First-principles data

At the r²SCAN+rVV10 level, GeSbS (No. 12) shows an E_f of -0.17 eV per atom. According to DFT-HSE06, SrPbSn2O6 (No. 121) (+1.5% biaxial strain in the (100) plane) has a length of lattice vector c of 8.359 Å, a D_calc of 7.693 g cm⁻³, a mean NN distance of 2.175 Å, a minimum first-shell distance around Sn of 2.050 Å, a first-shell Sn bond distance (max.) of 2.090 Å and an out-of-plane strain normal to (100) of -1.225 %. At the TM level, NbPt3 (No. 59) (+1% biaxial strain in the (100) plane, other dimensions held) shows an average DOS within approximately ±0.2 eV of the Fermi level of 0.610 states/eV per atom. According to PET-OMat-S (machine-learned potential), VCuCd2 (No. 123) (remark: not the ground state) has a Hill shear modulus of 32.38 GPa, a VRH Young's modulus of 84.98 GPa, an elastic stiffness coefficient c11 of 102.5 GPa, an elastic stiffness coefficient c12 of 60.91 GPa, an elastic stiffness coefficient c13 of 63.28 GPa and an elastic stiffness coefficient c33 of 99.60 GPa. According to CHGNet 0.3.0 (machine-learned potential), HgZn3S4 (P3m1) (-2% biaxial strain in the (0001) plane) has an elastic strain energy of 5.204 meV per atom and a ⟨σ∥⟩ (tension positive) of -1.928 GPa. At the DFT-PBEsol level, Si5Ge6C (No. 156) (-0.75% uniaxial strain along [0001]) shows an elastic strain energy of 0.639 meV per atom and a uniaxial stress (tension positive) of -1.312 GPa. At the DFT-PBEsol level, BaVO3 (No. 221) (+3% uniaxial strain along [111], other dimensions held) shows a mean NN distance of 2.126 Å, a minimum first-shell distance around Ba of 2.756 Å and a first-shell Ba bond distance (max.) of 2.812 Å. According to SevenNet-0 (machine-learned potential), Ca3SeTe2 (No. 164) (on the lattice of Ca3STe2) has a Hill shear modulus of 21.36 GPa, a VRH Young's modulus of 55.69 GPa, an elastic stiffness coefficient c11 of 74.96 GPa, an elastic stiffness coefficient c12 of 31.84 GPa, an elastic stiffness coefficient c13 of 35.87 GPa and an elastic stiffness coefficient c33 of 67.99 GPa. At the BEEF-vdW level, Ta6V2Pd (Immm) shows an average volume per atom of 17.0 A^3/atom. According to MACE-MPA-0 (machine-learned potential), ordered InP0.5As0.375Sb0.125 (No. 156) has a frequency of the lowest Γ-point optical mode (negative values denote imaginary frequencies) of 21.47 cm⁻¹. At the DFT-r2SCAN level, Sc2FeCo3 (No. 166) shows a polycrystalline shear wave velocity of 2.562 km/s and a Debye characteristic temperature from elastic data of 357.2 K. At the rVV10 level, zinc-blende ZnS shows a calculated band gap of 1.77 eV. Measurements on ZnS (F-43m) find a band gap of 3.6 eV (sphalerite, at Γ). According to DFT-HSE06, ordered Mg0.5Zn1.5PbTe3 (No. 25) has a D_calc of 5.489 g cm⁻³, a mean NN distance of 2.781 Å, a unit-cell edge length a of 4.526 Å, a b of 4.531 Å, a length of lattice vector c of 20.66 Å and a mean distance between the lead site and the 4 closest atoms of 3.129 Å. At the DFT (LDA) level, Na3InCl6 (No. 148) (remark: doubtful) shows a hole effective mass (harmonic mean over directions) of 2.824 mₑ. According to DFT (LDA), HgTl4P4Te (No. 160) has an elastic stiffness coefficient c44 of 18.57 GPa, a ν (Hill average) of 0.325, a longitudinal sound velocity vl (polycrystalline) of 3.328 km/s, a polycrystalline shear wave velocity of 1.696 km/s and a Debye characteristic temperature from elastic data of 186.2 K. According to DFT-r2SCAN, LuScNi2Ga4 (No. 38) has an average DOS within approximately ±0.2 eV of the Fermi level of 0.347 states/eV per atom.